DFT results

With r²SCAN, we obtain for AsCaNaO<sub>4</sub> (space group I-4) a heat of formation of -2.1 eV per atom. Calculations on C<sub>2</sub>GeSi<sub>11</sub> (space group R3m) with SevenNet-0 (machine-learned potential) yield a heat of formation of 0.2 eV per atom. With r2SCANh, we obtain for Ga4AsN3 (space group P-43m) a theoretical band gap of 0.0 eV. Calculations on B<sub>3</sub>CMo<sub>6</sub> (space group Amm2) ((001)-plane biaxial strain: -0.5%) with r²SCAN yield a softest optical mode frequency at q = 0 (negative if unstable) of 119.0 cm-1.